monoclinic Ca2Na4GeAs4 (space group Cc) / r2SCAN+rVV10 / mean Bader atomic volume of sodium: 10.7 Å^3 / mean Bader atomic volume of calcium: 14.9 Å^3 / mean Bader atomic volume of germanium: 17.8 Å^3 / mean Bader atomic volume of arsenic: 45.0 Å^3